La4Pb2O [I4/mmm] was studied in DFT-r2SCAN, where its width of the spectral range with hyperbolic behavior equals 0.00 eV, its CIELAB chroma C*_ab equals 0.0, its L* equals 71, its colour coordinate a* equals 0.00, its CIE b* equals 0.0 and its smallest principal value of ħω_p equals 1.88 eV.